Simulation summary

We ran HSE06+D3 on C6H12Cl2HgN4Te3 (P-1) and found that its calculated VBM–CBM gap is 2.66 eV.
We ran DFT-r2SCAN on RhIrAl (Fmmm) and found that its calculated VBM–CBM gap is 0.00 eV.
We ran DFT-r2SCAN on ordered Hg0.75Zn0.25Se0.75Te0.25 (Pm) (on the lattice of Cd3ZnSe3Te) and found that its calculated VBM–CBM gap is 0.00 eV.
When ordered InAs0.25Sb0.75 (Pc) is calculated with AM05, the calculated VBM–CBM gap is 0.00 eV.
We ran vdW-DF on ZnSiO3 (Cmcm) and found that its calculated VBM–CBM gap is 2.63 eV.
When Zr2Ag2ZnF14 (C2/m) is calculated with WC, the calculated VBM–CBM gap is 0.36 eV.
When MgIn7La4Pt2Li2 (P1) (-1.5% biaxial strain in the (001) plane) is calculated with BEEF-vdW, the calculated VBM–CBM gap is 0.00 eV.
We ran MVS on NpOs2Si2 (I4/mmm) and found that its calculated VBM–CBM gap is 0.00 eV.
When TiMo3 (Fm-3m) (+3% biaxial strain in the (111) plane) is calculated with DFT-PBEsol, the calculated VBM–CBM gap is 0.00 eV.
When 1T-TaS2 (P-3m1) (-2.25% uniaxial strain along [11-20]) is calculated with HSE06+D3(BJ), the calculated VBM–CBM gap is 0.00 eV.
When ordered Mg0.25Zn0.5Hg0.25Te (I-4) is calculated with evGW0@r2SCAN, the calculated VBM–CBM gap is 2.06 eV.
We ran HSE03 on RbAuF4 (P4/mmm) and found that its calculated VBM–CBM gap is 0.00 eV.
When Ba2Bi2O5 (P21/c) is calculated with HLE17, the calculated VBM–CBM gap is 2.62 eV.
We ran vdW-DF2 on MgPd4Pt4 (I4/mmm) and found that its calculated VBM–CBM gap is 0.00 eV.
When C14H4Se12 (P21) is calculated with HSE06+D3, the calculated VBM–CBM gap is 1.96 eV.
When C6Br4O6Ru2 (C2/m) (at 4 GPa) is calculated with GW (G₀W₀@HSE06), the calculated VBM–CBM gap is 4.78 eV.
When Al2BNP2 (Cm) is calculated with DFT-r2SCAN, the calculated VBM–CBM gap is 0.64 eV.
Experimentally, unstrained BaO (rocksalt, Fm-3m) has a band gap of 4.0 eV. We ran DFT-HSE06 on NiAs-type BaO (P63/mmc) (-0.8% biaxial strain in the (11-20) plane) and found that its calculated VBM–CBM gap is 3.83 eV.
We ran DFT (LDA) on C10H6Te2 (P-1) and found that its calculated VBM–CBM gap is 2.01 eV.
When Pb3HgZnS5 (R3m) is calculated with GW (G₀W₀@r2SCAN), the calculated VBM–CBM gap is 1.01 eV.
When Ru4FeAl3 (P4/mmm) (-2.25% uniaxial strain along [001]) is calculated with PBEsol+DMFT, the calculated VBM–CBM gap is 0.00 eV.
We ran DFT (LDA) on ordered ZnS0.25Se0.75 (P3m1) and found that its calculated VBM–CBM gap is 1.21 eV.
When Ca2CrO3I (P4/nmm) is calculated with PBEsol+DMFT, the calculated VBM–CBM gap is 1.99 eV.
When SrCaCuP2 (Cmc21) is calculated with DFT-HSE06, the calculated VBM–CBM gap is 0.00 eV.
We ran DFT (LDA) on YScSe (P4/nmm) (-0.8% biaxial strain in the (001) plane) and found that its calculated VBM–CBM gap is 0.00 eV.
In the lab, Co3Si (phase not stated) shows a band gap of 0 eV (metallic, no gap). When Co3Si (Cmcm) is calculated with DFT (LDA), the calculated VBM–CBM gap is 0.00 eV.
We ran DFT-HSE06 on InGa6P3As4 (R3m) (+2% biaxial strain in the (0001) plane) and found that its calculated VBM–CBM gap is 1.29 eV.
When SnZnSSe (P3m1) is calculated with DD-RSH-CAM, the calculated VBM–CBM gap is 1.54 eV.
When AuCoS2 (P63/mmc) is calculated with DFT (LDA) (remark: doubtful: the gap is so narrow that the bands may be crossed or inverted), the calculated VBM–CBM gap is 0.08 eV.
When ordered Mg0.5Zn0.5Sc2Se4 (F-43m) is calculated with DFT-HSE06, the calculated VBM–CBM gap is 1.47 eV.
When Sc3Ga2Al2N7 (R3m) is calculated with r2SCAN0, the calculated VBM–CBM gap is 2.80 eV.
We ran r2SCAN+SOC on Zn2GaMg (Pmma) (-2% uniaxial strain along [001]) and found that its calculated VBM–CBM gap is 0.00 eV.